Calculations on Ni1 Rh5 Zn6 (Immm, no. 71) with r2SCAN meta-GGA yield a B$_{0}$ of 190 GPa.